Simulation summary

Task: estimate the r²SCAN result for lutetium trifluoride (#176).
Answer: atomic volume 12.6 Å3/atom